1. cubic LaS (100)/tetragonal SrNb4O6 (001) stack: r²SCAN+rVV10 ideal work of separation 2.24 J/m^2, minimum distance across the interface d_min 2.58 angstrom, work function difference (LaS minus SrNb4O6) -0.950 eV
2. C2/c Cu6Sn5(100) on I41/amd TiO2(101): r²SCAN+rVV10 (remark: this method failed a lab check: work of separation) ideal work of separation 0.676 J/m^2
3. hexagonal LaSeF (0001)/orthorhombic CaSO4 (100) stack: r²SCAN+rVV10 ideal work of separation 0.454 J/m^2, minimum distance across the interface d_min 2.12 angstrom, interface dipole -0.349 eV
4. rhombohedral B (01-12)/cubic CaO (100) stack: r²SCAN+rVV10 ideal work of separation 1.83 J/m^2, minimum distance across the interface d_min 1.51 angstrom, interface dipole 3.51 eV
5. P63/m Si3N4(11-20) on P42/mnm GeO2(100): r²SCAN+rVV10 ideal work of separation 1.86 J/m^2, minimum distance across the interface d_min 1.61 angstrom, interface dipole 0.729 eV
6. rutile IrO2 (100)/cubic CoSi (110) stack, coincidence cell 2: r²SCAN+rVV10 ideal work of separation 3.56 J/m^2, minimum distance across the interface d_min 1.66 angstrom, work function difference (IrO2 minus CoSi) 0.996 eV
7. fcc Pd (110)/hexagonal CaTa4O11 (11-20) stack: r²SCAN+rVV10 (remark: this method failed a lab check: work of separation) ideal work of separation 1.53 J/m^2
8. P-3m1 Li2CeN2(0001) on R-3m Tl2O(0001): r²SCAN+rVV10 ideal work of separation 0.446 J/m^2, minimum distance across the interface d_min 3.22 angstrom, interface dipole -1.39 eV